DFT results

Task: estimate the r2SCAN result for tetragonal BaPt<sub>2</sub>As (barium platinum arsenide) (space group I-42d, #122) (-2% uniaxial strain along [110]).
Answer: softest optical mode frequency at q = 0 (negative if unstable) 16.17 cm-1

Q: What does AM05 give for tetragonal CdCu intermetallic (space group P4/mmm, #123)?
A: The softest optical mode frequency at q = 0 (negative if unstable) is 166.8 cm-1.

Task: estimate the PBEsol result for orthorhombic KTlSeS (space group Ima2, #46) (+2.25% uniaxial strain along [010]).
Answer: softest optical mode frequency at q = 0 (negative if unstable) 40.88 cm-1

Q: What does r2SCAN give for rhombohedral magnesium cyanamide (space group R-3m, #166) (-1% uniaxial strain along [11-20])?
A: The softest optical mode frequency at q = 0 (negative if unstable) is 261.1 cm-1, the mean κ<sub>lat</sub> (T = 300 K) is 28.18 W/(m·K), the κ<sub>lat</sub> ⊥ c at 300 K is 26.65 W/(m·K) and the lattice thermal conductivity (κ<sub>xx</sub> + κ<sub>yy</sub> + κ<sub>zz</sub>)/3 at 300 K with one isotope per element is 29.26 W/(m·K).

Task: estimate the HSE06 result for orthorhombic CoIrGe<sub>2</sub> (cobalt iridium germanide) (space group Pmn2<sub>1</sub>, #31) (+2% uniaxial strain along [010], other dimensions held) (remark: doubtful: it relaxed to a cell whose proportions differ from the given one's by over 8%).
Answer: softest optical mode frequency at q = 0 (negative if unstable) 84.90 cm-1

Q: What does r2SCAN give for orthorhombic V<sub>5</sub>Ni intermetallic (space group Cmmm, #65)?
A: The softest optical mode frequency at q = 0 (negative if unstable) is 143.3 cm-1.

Task: estimate the PET-OMAD-S (machine-learned potential) result for CuGePTe (space group R3m).
Answer: softest optical mode frequency at q = 0 (negative if unstable) 48.35 cm-1

Task: estimate the PET-OMat-S (machine-learned potential) result for AlB2-type yttrium disilicide.
Answer: softest optical mode frequency at q = 0 (negative if unstable) 157.1 cm-1

Task: estimate the HSEsol result for cubic AuCu<sub>4</sub>Sn intermetallic (space group F-43m, #216).
Answer: softest optical mode frequency at q = 0 (negative if unstable) 54.35 cm-1

Task: estimate the LDA result for Cu2TeI6 (space group R-3).
Answer: softest optical mode frequency at q = 0 (negative if unstable) 30.32 cm-1

Task: estimate the r2SCAN result for orthorhombic niobium (space group Fddd, #70) (-0.75% biaxial strain in the (010) plane).
Answer: softest optical mode frequency at q = 0 (negative if unstable) -41.28 cm-1

Task: estimate the r²SCAN+rVV10 result for WMo3Te8 (space group Imm2) (+3% biaxial strain in the (010) plane).
Answer: softest optical mode frequency at q = 0 (negative if unstable) 22.51 cm-1

Task: estimate the HISS result for tetragonal ScPd<sub>2</sub>Ag intermetallic (space group P4/mmm, #123).
Answer: softest optical mode frequency at q = 0 (negative if unstable) 127.8 cm-1

Q: What does WC give for BaCdO2 (space group P3121)?
A: The softest optical mode frequency at q = 0 (negative if unstable) is 15.22 cm-1.

Q: What does BEEF-vdW give for tetragonal Ba<sub>2</sub>SeH<sub>2</sub> (space group I4/mmm, #139)?
A: The softest optical mode frequency at q = 0 (negative if unstable) is 67.62 cm-1.

Task: estimate the r2SCAN result for tetragonal AgCu<sub>2</sub>PS<sub>4</sub> (space group I-42m, #121).
Answer: softest optical mode frequency at q = 0 (negative if unstable) 35.16 cm-1, mean κ<sub>lat</sub> (T = 300 K) 1.282 W/(m·K), κ<sub>lat</sub> ⊥ c at 300 K 1.369 W/(m·K), κ<sub>L</sub> along the c axis at 300 K 1.108 W/(m·K) and lattice thermal conductivity (κ<sub>xx</sub> + κ<sub>yy</sub> + κ<sub>zz</sub>)/3 at 300 K with one isotope per element 1.284 W/(m·K)